Calculated properties

At the DFT-r2SCAN level, the recoil ejection of SiCl from the surface of Cl-substituted H:Si(100)-(2×1) (0.8 Cl/nm² replacing H, originally one H per dimer atom) (kick along the outward normal to the group SiCl as a whole, which has 3 Si-Si bonds to the surface and whose Si lies 1.94 Å below the highest atom, 1.18 nm² cell at 0 K) shows a mean length of its Si-Si bonds to the surface (before the kick) of 2.37 Å, a Si-Cl bond length within the group (before the kick) of 2.08 Å and an initial net Bader charge of the group of -0.19 e.